First-principles data

According to SevenNet-0+D3(BJ) (machine-learned potential), monoclinic ordered AlAs<sub>0.75</sub>Sb<sub>0.25</sub> in Cm has a lowest optical phonon at the zone centre (negative if imaginary) of 65.39 cm⁻¹.